With HISS, we obtain for an O vacancy with added NH near the interface of amorphous HfO$_2$ on amorphous In$_2$O$_3$ (1.0 Å deep in a-HfO$_2$, measured from interface 1) (remark: one site in one model; a metastable level in HSE06; the passivant doesn't stay bonded at the defect; the same calculation in HSE06 missed its lab check) a Fermi level above the amorphous In$_2$O$_3$ VBM at which charge states +2 and +1 have equal formation energy of 1.76 eV.